O/Hf(0001) system at an applied strain of -2%
functional: HSE06 (VASP, free layers: 2, layers: 4)
ΔE<sub>ads</sub>(O, 1/2 → 1 ML): -5.15 eV

O on Os–Ru–Os(0001)
functional: the mean of r²SCAN and BEEF-vdW
ΔE<sub>ads</sub>(O, 1/2 → 1 ML): -1.50 eV
swap energy of the two topmost layers of the oxygen-covered surface: -0.13 eV atom⁻¹